[r2SCAN] a-InGaZnO4 model prepared by cooling at 3 K/ps, O atom (bonded to 2 In and 1 Ga; 3.68 Å from the defect) at interstitial H (charge -1; as a hydroxyl; nearest metals Ga at 2.4 Å, In at 2.7 Å, Ga at 2.7 Å, In at 2.9 Å and Ga at 3.2 Å) (remark: such values missed their lab check; a learned potential made the glass; it may ionize in a larger cell; metals trap two of the electrons, and in HSE06 such forms are almost never as stable as charge +1): ¹⁷O NMR quadrupolar coupling parameter C_Q = 4.71 MHz, quadrupolar asymmetry = 0.83